DFT results

Crystal  Symmetry  Functional  Cell volume per atom [Å³/atom]
ordered Ga₀.₅Al₀.₅Sb  P3m1  GGA-PBEsol  28.8
Sc2Ni3  Cmce  r²SCAN  14.9
ZnAl₂GeO₆  P-6m2  GGA-PBEsol  10.4
VNi  Pm-3m  HSE  12.6